First-principles data

Calculations on cubic SrHfO$_{3}$ in Pm$\bar{3}$m (P = 2 GPa) with rSCAN yield an effective mass of electrons of 0.48 m₀. With rev-vdW-DF2, we obtain for In$_{2}$O$_{3}$ in C2/m (remark: doubtful) a m$_{h}$* (harmonic average over directions) of 3.517 m₀.